r2SCAN+D4 predicts that Te_S in Be2SSe in P-4m2 (1-in-16 replacement) has a substitution energy of 2.1 eV.